First-principles data

orthorhombic La2Ag5Al5 (space group Pmmm, orthorhombic) was studied in r²SCAN, where its mean atoms-in-molecules (AIM) charge on La equals 1.50 e, its mean atoms-in-molecules (AIM) charge on Ag equals -1.09 e and its mean atoms-in-molecules (AIM) charge on Al equals 0.49 e. Within r²SCAN, orthorhombic La2ZrCu (space group Cmmm, orthorhombic) is found to have a mean atoms-in-molecules (AIM) charge on La of 0.42 e, a mean atoms-in-molecules (AIM) charge on Zr of 0.58 e and a mean atoms-in-molecules (AIM) charge on Cu of -1.42 e. hexagonal MgInGe (space group P-62m, hexagonal) was studied in r²SCAN, where its mean atoms-in-molecules (AIM) charge on Mg equals 1.54 e, its mean atoms-in-molecules (AIM) charge on In equals 0.11 e and its mean atoms-in-molecules (AIM) charge on Ge equals -1.65 e. Within r²SCAN, orthorhombic LiBaScS3 (space group Cmcm, orthorhombic) is found to have a mean atoms-in-molecules (AIM) charge on Li of 0.86 e, a mean atoms-in-molecules (AIM) charge on Ba of 1.50 e, a mean atoms-in-molecules (AIM) charge on Sc of 1.89 e and a mean atoms-in-molecules (AIM) charge on S of -1.42 e. Within r²SCAN+U, Cs2Mn(AsO4)(CO3) (space group P21/m) is found to have a mean atoms-in-molecules (AIM) charge on Cs of 0.90 e, a mean atoms-in-molecules (AIM) charge on Mn of 1.84 e, a mean atoms-in-molecules (AIM) charge on C of 2.35 e, a mean atoms-in-molecules (AIM) charge on As of 2.78 e and a mean atoms-in-molecules (AIM) charge on O of -1.25 e. Within r²SCAN+rVV10, 1T-niobium ditelluride (space group P-3m1, trigonal) is found to have a mean atoms-in-molecules (AIM) charge on Nb of 1.22 e and a mean atoms-in-molecules (AIM) charge on Te of -0.61 e. cubic Ba2FeSnO6 (space group Fm-3m, cubic) was studied in r²SCAN+U, where its mean atoms-in-molecules (AIM) charge on Ba equals 1.58 e, its mean atoms-in-molecules (AIM) charge on Fe equals 1.98 e, its mean atoms-in-molecules (AIM) charge on Sn equals 2.51 e and its mean atoms-in-molecules (AIM) charge on O equals -1.28 e. Within r²SCAN, CsNO2 (space group P3121) is found to have a mean atoms-in-molecules (AIM) charge on Cs of 0.90 e, a mean atoms-in-molecules (AIM) charge on N of 0.46 e and a mean atoms-in-molecules (AIM) charge on O of -0.68 e. Within r²SCAN, cubic MgRu2Sn (space group Fm-3m, cubic) is found to have a mean atoms-in-molecules (AIM) charge on Mg of 1.60 e, a mean atoms-in-molecules (AIM) charge on Ru of -0.99 e and a mean atoms-in-molecules (AIM) charge on Sn of 0.39 e. monoclinic Ba12Pt2Ag5 (space group C2/m, monoclinic) was studied in r²SCAN, where its mean atoms-in-molecules (AIM) charge on Ba equals 0.99 e, its mean atoms-in-molecules (AIM) charge on Pt equals -1.85 e and its mean atoms-in-molecules (AIM) charge on Ag equals -1.64 e. Within r²SCAN+rVV10, triclinic C10H17N7O2 (space group P-1, triclinic) is found to have a mean atoms-in-molecules (AIM) charge on C of 0.67 e, a mean atoms-in-molecules (AIM) charge on H of 0.07 e, a mean atoms-in-molecules (AIM) charge on O of -0.54 e and a mean atoms-in-molecules (AIM) charge on N of -0.96 e. Within r²SCAN, orthorhombic Y2Fe2Rh2IrB4 (space group Fmmm, orthorhombic) is found to have a mean atoms-in-molecules (AIM) charge on Y of 1.78 e, a mean atoms-in-molecules (AIM) charge on Fe of -0.11 e, a mean atoms-in-molecules (AIM) charge on Rh of -0.37 e, a mean atoms-in-molecules (AIM) charge on Ir of -0.96 e and a mean atoms-in-molecules (AIM) charge on B of -0.41 e. Within r²SCAN+rVV10, orthorhombic LiZnIn2Br5 (space group Cmc21, orthorhombic) is found to have a mean atoms-in-molecules (AIM) charge on Li of 0.91 e, a mean atoms-in-molecules (AIM) charge on Zn of 1.02 e, a mean atoms-in-molecules (AIM) charge on In of 0.73 e and a mean atoms-in-molecules (AIM) charge on Br of -0.68 e. rhombohedral Cs2MgZnF6 (space group R-3m, rhombohedral) was studied in r²SCAN, where its mean atoms-in-molecules (AIM) charge on Cs equals 0.92 e, its mean atoms-in-molecules (AIM) charge on Mg equals 1.79 e, its mean atoms-in-molecules (AIM) charge on Zn equals 1.49 e and its mean atoms-in-molecules (AIM) charge on F equals -0.85 e. Within r²SCAN, BaAu4Al4 (space group I4/m) is found to have a mean atoms-in-molecules (AIM) charge on Ba of 1.39 e, a mean atoms-in-molecules (AIM) charge on Au of -2.15 e and a mean atoms-in-molecules (AIM) charge on Al of 1.81 e. YPd7As2 (space group I4/mmm) was studied in r²SCAN, where its mean atoms-in-molecules (AIM) charge on Y equals 1.76 e, its mean atoms-in-molecules (AIM) charge on Pd equals -0.29 e and its mean atoms-in-molecules (AIM) charge on As equals 0.13 e.